Computed values

According to r2SCAN+rVV10, RuS (P4/nmm) has a CIE L* of 73, a CIELAB a* of -4, a b* of 0.00 and a colour coordinate C* (CIELAB) of 4.
According to DFT-r2SCAN, Ti3CTe (Cmcm) has a CIE L* of 74, a CIELAB a* of 2, a b* of 4 and a colour coordinate C* (CIELAB) of 5.
According to DFT-r2SCAN, PtV3Ta2 (P63/mmc) has a CIE L* of 82, a CIELAB a* of -1, a b* of 1 and a colour coordinate C* (CIELAB) of 1.
At the DFT-r2SCAN level, In5MgS8 (F-43m) shows a CIE L* of 48, a CIELAB a* of -2, a b* of -9 and a colour coordinate C* (CIELAB) of 9.
At the r2SCAN+rVV10 level, AuY4TeSe2 (P2/m) shows a CIE L* of 66, a CIELAB a* of 0.00, a b* of 10 and a colour coordinate C* (CIELAB) of 10.
At the DFT-r2SCAN level, WC-type CrC (P-6m2) shows a CIE L* of 81, a CIELAB a* of 0.00, a b* of 1 and a colour coordinate C* (CIELAB) of 1.
According to DFT-r2SCAN, MoMgB4 (P6/mmm) has a CIE L* of 74, a CIELAB a* of -1, a b* of 2 and a colour coordinate C* (CIELAB) of 2.
According to DFT-r2SCAN, In3Ir2Ba2 (C2/m) has a CIE L* of 73, a CIELAB a* of 3, a b* of -2 and a colour coordinate C* (CIELAB) of 4.
According to DFT-r2SCAN, Ni3Fe (C2/m) has a CIE L* of 84, a CIELAB a* of 0.00, a b* of 1 and a colour coordinate C* (CIELAB) of 1.
At the DFT-r2SCAN level, C15 Ir2Np shows a CIE L* of 83, a CIELAB a* of 1, a b* of 2 and a colour coordinate C* (CIELAB) of 2.
At the DFT-r2SCAN level, Al4PtNiCo2 (R-3m) shows a CIE L* of 69, a CIELAB a* of -3, a b* of -2 and a colour coordinate C* (CIELAB) of 3.
At the DFT-r2SCAN level, Mg2Rh5InB2 (P4/mbm) shows a CIE L* of 76, a CIELAB a* of -3, a b* of 5 and a colour coordinate C* (CIELAB) of 6.
According to DFT-r2SCAN, AuAgTe2 (P4/mmm) has a CIE L* of 71, a CIELAB a* of 6, a b* of -10 and a colour coordinate C* (CIELAB) of 12.
According to DFT-r2SCAN, Ru2V5 (C2/m) has a CIE L* of 82, a CIELAB a* of 1, a b* of -1 and a colour coordinate C* (CIELAB) of 1.
At the DFT-r2SCAN level, InZn4Ca5 (P4/mmm) shows a CIE L* of 79, a CIELAB a* of -3, a b* of -4 and a colour coordinate C* (CIELAB) of 5.
According to DFT-r2SCAN, BaZnSn3 (I4mm) has a CIE L* of 81, a CIELAB a* of -3, a b* of -1 and a colour coordinate C* (CIELAB) of 3.
At the DFT-r2SCAN level, In3MgBa2 (Fmmm) shows a CIE L* of 75, a CIELAB a* of 4, a b* of 0.00 and a colour coordinate C* (CIELAB) of 4.
According to DFT-r2SCAN, Nb2VRu (P4/mmm) has a CIE L* of 79, a CIELAB a* of 3, a b* of 0.00 and a colour coordinate C* (CIELAB) of 3.
At the DFT-r2SCAN level, CrMnFe2 (F-43m) shows a CIE L* of 80, a CIELAB a* of 5, a b* of -1 and a colour coordinate C* (CIELAB) of 5.
At the DFT-r2SCAN level, Al6Hf6N (Fd-3m) shows a CIE L* of 77, a CIELAB a* of -2, a b* of -1 and a colour coordinate C* (CIELAB) of 2.
According to DFT-r2SCAN, filled skutterudite LaRu4As12 (Im-3) has a CIE L* of 75, a CIELAB a* of -1, a b* of -2 and a colour coordinate C* (CIELAB) of 2.
According to DFT-r2SCAN, SnPd6Ti (P4/mmm) has a CIE L* of 85, a CIELAB a* of -3, a b* of 4 and a colour coordinate C* (CIELAB) of 5.
At the r2SCAN+rVV10 level, ordered AgTe0.5Se0.5 (Cm) shows a CIE L* of 62, a CIELAB a* of 1, a b* of -4 and a colour coordinate C* (CIELAB) of 4.
According to DFT-r2SCAN, CaZrIr (P4/nmm) has a CIE L* of 70, a CIELAB a* of 3, a b* of 9 and a colour coordinate C* (CIELAB) of 10.
According to DFT-r2SCAN, HfTi2Mn (Immm) has a CIE L* of 80, a CIELAB a* of 0.00, a b* of -1 and a colour coordinate C* (CIELAB) of 1.
At the DFT-r2SCAN level, In3Ca4 (R-3m) shows a CIE L* of 82, a CIELAB a* of -1, a b* of 5 and a colour coordinate C* (CIELAB) of 5.
At the DFT-r2SCAN level, Ni5Al2 (Cccm) shows a CIE L* of 83, a CIELAB a* of 0.00, a b* of 6 and a colour coordinate C* (CIELAB) of 6.
According to DFT-r2SCAN, Au2Pd5La5 (C2/m) has a CIE L* of 73, a CIELAB a* of 2, a b* of 6 and a colour coordinate C* (CIELAB) of 6.
According to DFT-r2SCAN, beta-SnPdYb has a CIE L* of 75, a CIELAB a* of 4, a b* of 0.00 and a colour coordinate C* (CIELAB) of 4.
According to DFT-r2SCAN, Zn8Ga6Al (R-3) has a CIE L* of 94, a CIELAB a* of 0.00, a b* of 0.00 and a colour coordinate C* (CIELAB) of 1.
According to DFT-r2SCAN, Au3Cu2Pd3 (Pmmm) has a CIE L* of 81, a CIELAB a* of 1, a b* of 6 and a colour coordinate C* (CIELAB) of 6.
According to DFT-r2SCAN, Au2Sr3Ge4 (C2/m) has a CIE L* of 72, a CIELAB a* of -2, a b* of 1 and a colour coordinate C* (CIELAB) of 2.